DFT results

Sc3C2Cl (#194) was studied in r2SCAN meta-GGA, where its energy of formation equals -1.21 eV/atom.
Within r2SCAN meta-GGA, Zr3Pb2C2 (#166) is found to have a volume of 19.0 Å³/atom.
Y5Sn4 (#62) was studied in r2SCAN meta-GGA, where its volume equals 28.4 Å³/atom.
Co2PtGe4As2 (#14) was studied in r2SCAN meta-GGA (remark: the magnetic order is undecided), where its largest atomic moment equals 0.71 μB, its magnetisation equals 0.00 T, its size of the spin polarisation at Fermi level equals 0.00 % and its lead of parallel spins over the best other order equals -2.6 meV per magnetic atom.
Within r2SCAN meta-GGA, LuMg2SbO6 (R-3) is found to have a binding energy of a hydrogen-like donor of 62.75 meV, an orbital radius of a hydrogen-like donor of 10.4 Å and a static permittivity that screens a point charge of 11.1.
Within r²SCAN+rVV10, MgNiIn4Al4F30 (#2) (spin polarisation off) is found to have a volume of 11.9 Å³/atom.
Interstitial hydrogen (H_i) in Os3IrAlSi3 (#166) was studied in r2SCAN meta-GGA, where its binding energy of one added H atom equals -1.93 eV, its volume that one added H atom takes up equals 4.8 Å³ and its change of the cell's net moment with one H atom added equals 0.00 μB.
Within r²SCAN+rVV10, the (0001) face of Ge40Sb7 (#157) is found to have a surface energy of 0.35 J/m2.
Within r2SCAN meta-GGA, Bi12SnO20 (#197) is found to have an energy of formation of -1.33 eV/atom.
Within r²SCAN+U+rVV10, NiTcAsO7 (#147) is found to have a net moment of 0.00 μB/atom.
marcasite-type cobalt diselenide was studied in r2SCAN meta-GGA, where its density equals 6.90 g/cm³, its energy above competing phases equals -43 meV/atom, its cohesive energy equals 3.60 eV/atom and its states at Fermi level equals 0.29 per eV per atom. In experiments on it, the density is 7.23 g/cm³ (marcasite, from X-ray cell).
Within r2SCAN meta-GGA, β-barium tetraborate is found to have a bulk modulus of 174 GPa.
delafossite silver ferrite (#166) was studied in r²SCAN+U, where its net moment equals 0.00 μB/atom.
Within r2SCAN meta-GGA, Co6AlSi (#123) is found to have a largest atomic moment of 1.95 μB, a magnetisation of 1.20 T, a size of the spin polarisation at Fermi level of 24 % and a lead of parallel spins over the best other order of 151 meV per magnetic atom.
A neutral vacancy on the arsenic sublattice (V_As) in CsAsS (#148) (As-rich) was studied in r²SCAN+rVV10, where its defect formation energy equals 1.43 eV.
Within r2SCAN meta-GGA, a neutral S vacancy in KBa4AuS4 (I4/mmm) (S-rich) is found to have a defect formation energy of 4.72 eV.
BiSbSe2S (#187) was studied in HSE06 hybrid DFT, where its calculated least direct gap equals 0.99 eV and its calculated band gap with spin-orbit coupling equals 0.59 eV.
The (10-10) surface of LiBa2BiTe (P63/mmc) was studied in r²SCAN+rVV10, where its ionization energy equals 3.51 eV.
Within r2SCAN meta-GGA, Co7Al22O40 (C2) (remark: the magnetic order is undecided) is found to have a largest atomic moment of 2.43 μB, a magnetisation of 0.05 T and a lead of parallel spins over the best other order of -11 meV per magnetic atom.
CoRuAu4Al3 (#63) was studied in r2SCAN meta-GGA, where its density equals 12.85 g/cm³, its energy above competing phases equals 19 meV/atom, its cohesive energy equals 4.32 eV/atom and its states at Fermi level equals 0.28 per eV per atom.
magnesium nitride (#167) was studied in r2SCAN meta-GGA, where its shear modulus equals 86 GPa and its Young's modulus equals 208 GPa.
Within r2SCAN meta-GGA, Pt6AlPb (#139) is found to have a net moment of 0.00 μB/atom.
Ag16Cd7PdGe8S32 (#1) (spin polarisation off) was studied in r²SCANh, where its density equals 4.82 g/cm³.
Tl2Sr11Zn23O36 (#6) was studied in HSE06 hybrid DFT, where its calculated band gap with spin-orbit coupling equals 2.65 eV, its density equals 6.31 g/cm³ and its energy above competing phases equals 68 meV/atom.
K2PdAu2 (#64) was studied in optB86b-vdW, where its net moment equals 0.00 μB/atom.
Within RPBE, the (010) face of Ba2Ca3C3P2 (#62) is found to have an adsorption energy of N by RPBE of 0.62 eV.
The (1-10) face of PbTi8Ge15O48 (#1) was studied in r2SCAN meta-GGA, where its surface energy equals 0.69 J/m2.
Hf24In7Ga8B24 (#150) was studied in r2SCAN meta-GGA, where its density equals 10.66 g/cm³, its energy above competing phases equals 65 meV/atom, its cohesive energy equals 6.16 eV/atom and its states at Fermi level equals 0.24 per eV per atom.
Within HSE06 hybrid DFT, CuBe2AlTe4 (#31) is found to have a calculated least direct gap of 2.54 eV.
BiInF8 (#14) was studied in HSE06+D3, where its calculated least direct gap equals 4.92 eV, its calculated band gap with spin-orbit coupling equals 4.94 eV, its density equals 5.36 g/cm³ and its energy above competing phases equals 7 meV/atom.
Within r²SCAN+rVV10, the (100) face of HfSe2S (#11) is found to have a surface energy of 0.33 J/m2.
y-yttrium disilicate was studied in HSE06 hybrid DFT, where its calculated band gap equals 7.10 eV.